Computed values

La4GeP2 [Cmcm] was studied in HSE06, where its average DOS within approximately ±0.4 eV of the Fermi level equals 0.549 states/eV per atom.